Calculated properties

According to DFT-HSE06, a Zn antisite on the Sc site (Zn_{Sc}) in S4Sc2Zn thiospinel has an ε(+/-) − E_v of 0.27 eV and an E_c − ε(+/-) of 1.30 eV.
According to r2SCAN+rVV10, the iron telluride Fe2Te (P-3m1, no. 164) has a net spin moment with SOC of 5.71 μB per formula unit.
According to r2SCAN with HSE06 band edges, a vacancy on the Si sublattice (V_{Si}) in 15R-silicon carbide (R3m, no. 160) (3a site (0, 0, 0.27), most favorable growth conditions for the defect) has a ΔH_f (E_F = E_VBM + E_g/2) of 6.09 eV.
At the DFT-HSE06 level, a F–Bi defect pair (F_{i}–Bi_{Si}) in silicon (remark: shallow levels aren't counted) shows a highest stable charge state q_max of 2 e and a lowest stable charge state of 0 e.
According to r2SCAN with HSE06 band edges, a F dopant on an O site (F_{O}) in thortveitite-type indium disilicate (4i site at (0.39, 0, 0.72), under the growth conditions most favorable for the defect) (remark: further charges may be stable) has a formation energy in the +1 charge state with the Fermi level at the valence band maximum of -2.75 eV and a formation energy in the -1 charge state with the Fermi level at the valence band maximum of 7.28 eV.
At the DFT-r2SCAN level, S on O's site in monoclinic HfO2 (P21/c) shows an ε(4+/2+) − E_v of 0.67 eV, an ε(2+/0) − E_v of 1.23 eV and an ε(0/-) − E_v of 4.71 eV.
At the DFT-r2SCAN level, tristrontium aluminate (I4/mmm, no. 139) shows an energy above the hull (EAH) of 43 meV atom⁻¹, a cohesive energy per atom of 5.86 eV atom⁻¹ and a density ρ of 4.83 g/cc.
According to DFT-HSE06, the (100) surface of Cs2Nb3O5Cl7 (C2/c) (ending in Cs over 3 Cl, from the bulk band edges) has a CBM depth below vacuum of 3.69 eV.
At the DFT-r2SCAN level, a neutral vacancy on the Zr sublattice (V_{Zr}) in zirconium copper silicide Zr2CuSi4 (Cmcm, no. 63) (Zr-rich growth conditions, 4c site at fractional coordinates (0, 0.05, 0.25)) shows a ΔE_f without atomic relaxation of 4.86 eV and a change in net magnetisation of 0.0 μB.
According to r2SCAN with HSE06 band edges, a N dopant on an O site (N_{O}) in lithium palladium oxide Li2PdO2 (Immm, no. 71) has an unpaired-spin count for q = +1 of 0.00, an unpaired-spin count for q = 0 of 1 and an unpaired-spin count for q = -1 of 0.00.
At the DFT-HSE06 level, the (001) surface of AgMgNiF6 (C2/c) (ending in 3 F over MgNi, from the bulk band edges) shows a CBM depth below vacuum of 8.62 eV.
At the r2SCAN+rVV10 with HSE06 band edges level, interstitial Li (Li_{i}) in alphaII-vanadyl phosphate shows an unpaired-spin count for q = +1 of 0.00 and an unpaired-spin count for q = 0 of 1.
According to r2SCAN with HSE06 band edges, a N dopant on an O site (N_{O}) in magnesium gallium oxide MgGa4O7 (C2/c, no. 15) (site (0.2, 0.44, 0.06), multiplicity 8, Wyckoff letter f) (remark: further charges may be stable) has an ε(0/-) − E_v of 2.23 eV and an E_c − ε(0/-) of 2.28 eV.
At the DFT-HSE06 level, the cobalt metastannate (11-20) surface (R3c, no. 161) (O-terminated, with O and O beneath, from the bulk band edges) shows a VBM depth below vacuum of 7.56 eV.
According to DFT-HSE06, Li2PuI6 (P-31m) has a theoretical 1L band gap of 1.50 eV.
At the DFT-HSE06 level, a vacancy–Al defect pair (V_{O}–Al_{Ga}) in β-gallium oxide (C2/m, no. 12) (remark: Al_Ga–v_O(+2) has rearranged away from the named sites) shows a binding energy (positive = bound) for Al_{Ga}^{×} + V_{O}^{••} → (Al_{Ga}-V_{O})^{••} of 0.04 eV.
According to r2SCAN with HSE06 band edges, a Ga dopant on a Ti site (Ga_{Ti}) in potassium metatitanate (Cmcm, no. 63) has an unpaired-spin count for q = +1 of 0.00, an unpaired-spin count for q = 0 of 1 and an unpaired-spin count for q = -1 of 0.00.
According to r2SCAN+rVV10 with HSE06 band edges, a Cl dopant on an O site (Cl_{O}) in tin monoxide (Pmn21, no. 31) (remark: further charges may be stable) has a zero-phonon energy for hole capture at a centre of charge -1 of 1.54 eV, a reorganisation energy λ for hole capture by a centre of charge -1 of 0.56 eV, a mean phonon energy of the q → q + 1 hole-capture transition with q = -1 of 23 meV, a classical hole capture barrier (q = -1) of 0.44 eV, a peak photon energy emitted if hole capture by the -1 charge state is radiative of 0.98 eV and a spectral width of the emission at T = 300 K (h⁺ capture, initial q = -1) of 0.41 eV.
At the r2SCAN+rVV10 level, the anti-Th3P4-type Bi3La4 (110) surface (La-terminated, with Bi beneath) shows a WF of 2.98 eV.
According to DFT-r2SCAN, a random alloy of Gd0.75Y1.25WO6 (P212121) has an average magnitude of the local Gd spin moment (atomic spheres) of 6.86 μB.
At the DFT-r2SCAN level, the (010) face of barium strontium oxide BaSr2O3 (Immm, no. 71) (BaSr2O3-terminated, with BaSr2O3 beneath) shows an energy of occupied surface states above the valence band maximum of 0.11 eV, an unoccupied surface-state depth (E_c − E_ss) of 0.13 eV and a mean of the two principal surface stresses (tension positive) of 1.6 N/m.
At the r2SCAN with HSE06 band edges level, an Al antisite on the S site (Al_{S}) in strontium thioaluminate (Fddd, no. 70) (lattice site 32h, frac. coords 0.0 0.25 0.67, in the growth limit where the defect forms most readily) (remark: further charges may be stable) shows a formation energy in the +3 charge state with the Fermi level at the valence band maximum of -2.77 eV, a formation energy in the +2 charge state with the Fermi level at the valence band maximum of -0.82 eV, a formation energy in the +1 charge state with the Fermi level at the valence band maximum of 1.03 eV, a formation energy in the 0 charge state with the Fermi level at the valence band maximum of 3.53 eV, a formation energy in the -1 charge state with the Fermi level at the valence band maximum of 7.26 eV and a formation energy in the -2 charge state with the Fermi level at the valence band maximum of 10.97 eV.
According to DFT-HSE06, the BaBiClO2 (101) surface (Cmcm, no. 63) (terminated by 0.5 Cl (out of BaBiCl), with O, BaBiCl0.5 (out of BaBiCl) and O beneath, from the bulk band edges) has a VBM depth below vacuum of 6.41 eV.
At the DFT-HSE06 level, a N dopant on a S site (N_{S}) in AsCdInS (R3m, no. 160) shows an ε(0/-) − E_v of 0.04 eV and an E_c − ε(0/-) of 0.88 eV.
According to r2SCAN+rVV10, the thallium bismuth telluride (10-11) surface (R-3m, no. 166) (terminated by a half-occupied layer of Tl, with Te beneath, from the bulk band edges) has a CBM depth below vacuum of 4.06 eV.
According to DFT-r2SCAN, the AgAsSSe (010) surface (Pm, no. 6) (terminated by a half-occupied layer of AsS, with AgSe beneath) has an outward shift δz of outer As atoms with respect to mid-slab of -0.33 Å and an outward shift δz of outer S atoms with respect to mid-slab of -0.33 Å.
According to r2SCAN+rVV10, the P2RbS7V (001) surface (C2, no. 5) (terminated by a half-occupied layer of Rb, with S beneath) has an outward shift δz of outer Rb atoms with respect to mid-slab of -0.34 Å.
At the r2SCAN+rVV10 level, the (211) surface of La4Sb3 (I-43d) (ending in half a plane of La over La and Sb) shows a surface energy averaged over both terminations of 1.06 J/m^2 and a mean surface stress (f_xx + f_yy)/2 (tension positive) of 0.4 N/m.
At the r2SCAN+U level, the iron(III) tantalate (011) surface (P2/c, no. 13) (O-terminated, with Fe beneath) shows an unoccupied surface-state depth (E_c − E_ss) of 0.28 eV and a mean of the two principal surface stresses (tension positive) of 0.3 N/m.
At the r2SCAN with HSE06 band edges level, a Ni dopant on an In site (Ni_{In}) in calcium indium sulfide (Cccm, no. 66) shows an ε(+/0) − E_v of 0.34 eV, an E_c − ε(+/0) of 2.77 eV, an ε(0/-) − E_v of 1.09 eV, an E_c − ε(0/-) of 2.02 eV, an ε(-/2-) − E_v of 2.96 eV and an E_c − ε(-/2-) of 0.15 eV.
At the DFT-r2SCAN level, the (100) surface of Pt3In7 (Im-3m) (ending in half a plane of In over PtIn4) shows an outward shift δz of outer In atoms with respect to mid-slab of 0.23 Å.
At the r2SCAN+rVV10 level, the barium hafnium sulfide Ba3Hf2S7 (Cmmm, no. 65) shows an energy above the hull (EAH) of 75 meV atom⁻¹, a cohesive energy per atom of 5.61 eV atom⁻¹, a density ρ of 5.34 g/cc and a formation energy E_f calculated with spin–orbit coupling (SOC) of -2.145 eV atom⁻¹.